perovskite AlTi3C, (100) surface plane by r2SCAN (remark: on the TiAl side of (100), next to Al and Ti) → r2SCAN dissociative adsorption energy of H2 (adjacent fragments) -0.78 eV